DFT results

PET-MAD-S 1.6 (machine-learned potential) gives Cs2GeF2BrCl3 (space group Fmm2) (remark: doubtful: the cell and its end members may not have kept one structure) an energy of mixing from Cs2GeF2Cl4 and Cs2GeF2Br4 in the I4/mmm structure of 1.698 meV/atom.